formula  system  method  remark  segregation energy from substitutional solution in bulk rhodium (negative when the solute is bound) [eV]
coherent Rh(111)/Ru(0001) interface doped with Al  replacing rhodium 3.3 Å away from the interface, one solute atom every 0.75 nm², ruthenium strained -0.6% and -0.6% to fit a 1:1 ratio of surface cells at 0° rotation  r2SCAN  not checked against measurements; an idealized interface, with no sites tried inside the Ru  0.05
Sn at the fcc Rh Σ7 (321)[1̄11] symmetric tilt GB  solute on the Rh site 0.5 Å away from the interface plane, boundary area of 0.81 nm² per solute atom  r2SCAN  this method missed its lab check  -0.18